## RbKAgBi in Amm2
r²SCAN+rVV10 results
m_e*: 0.23 m0

## Mg2MnN3 in Cmc21
DFT (r2SCAN) results
m_e*: 1.80 m0

## palladium(II) sulfite (PdSO3) in P21/m, No. 11
r²SCAN+rVV10 results
m_e*: 3.00 m0

## LiAg5Br2Cl4 in Amm2
r²SCAN+rVV10 results
m_e*: 0.32 m0

## K2CaS2O8 in R-3m, No. 166
DFT (r2SCAN) results
m_e*: 0.73 m0

## NaLiMoBr6 in P-31c
r²SCAN+U+rVV10 results
m_e*: 0.93 m0

## PbSe2 in C2/m
r²SCAN+rVV10 results
m_e*: 0.29 m0

## Li2VCO7P in P21, No. 4
r²SCAN+U results
m_e*: 14.00 m0

## Ac3YK4O8 in R-3m, No. 166
DFT (r2SCAN) results
m_e*: 0.45 m0

## C11H11NO4 in P21, No. 4
r²SCAN+rVV10 results
m_e*: 3.10 m0

## NiSr2H6 in Cmce, No. 64
DFT (r2SCAN) results
m_e*: 0.51 m0

## C14H6Cl2F4N6 in P21/c, No. 14
r²SCAN+rVV10 results
m_e*: 16.00 m0

## TlBiNiCl6 in P312
r²SCAN+U+rVV10 results
m_e*: 9.80 m0

## HoRbO2 in R-3m, No. 166
DFT (r2SCAN) results
m_e*: 0.58 m0

## Rb2CsSbSe4 in I-4, No. 82
r²SCAN+rVV10 results
m_e*: 1.20 m0

## CsNbMoO6 in P3
DFT (r2SCAN) results
m_e*: 7.80 m0

## TiMnLaSrO6 in Pc, No. 7
r²SCAN+U results
m_e*: 1.10 m0

## C4H6CdN8S2 in P21/c, No. 14
r²SCAN+rVV10 results
m_e*: 5.00 m0

## zinc bisulfate (Zn(HSO4)2) in P21/c, No. 14
DFT (r2SCAN) results
m_e*: 0.56 m0

## SrKI2Br in Cmcm, No. 63
r²SCAN+rVV10 results
m_e*: 0.61 m0

## tetragonal double perovskite GaSr2SbO6
DFT (r2SCAN) results
m_e*: 0.30 m0

## alpha-diboron trioxide
DFT (r2SCAN) results
m_e*: 2.20 m0

## ordered CsBr0.8Cl0.2 in Immm, No. 71
r²SCAN+rVV10 results
m_e*: 0.39 m0

## KGaP2O7 in P21/c
DFT (r2SCAN) results
m_e*: 0.51 m0